{"formula": "monoclinic ZrO2", "case": "substitutional Ni impurity at the Zr site, charge +2, spin 1, about C1 symmetry, nucleus: Ni with 6 O at 1.84 to 2.00 Å, part of the defect, 1.92 Å from the atom with the most spin", "xc": "r2SCAN on HSE06 geometries", "remark": "transition-metal guests' couplings missed their lab check; a lower, rearranged state exists; much of the isotropic part may be the PAW potential's error; the orbital term is left out, and may be large", "isotropic component of the nickel-61 hyperfine tensor [MHz]": 9.35}